DFT results

rhombohedral Sc4Ru (R-3m)
functional: DFT (r2SCAN)
reflectance at 589 nm: 47.92 %
refractive index at 589 nm: 3.386
extinction coefficient at 589 nm: 2.602
refractive index at 193 nm: 0.951
extinction coefficient at 193 nm: 1.978